ordered AlSb0.125As0.875 (F-43m, no. 216), Cr_i center, ordered phase of the alloy by DD-RSH-CAM => shortest Cr–Al bond length, q = +2 2.70 angstrom, shortest Cr–As bond length, q = +1 2.56 angstrom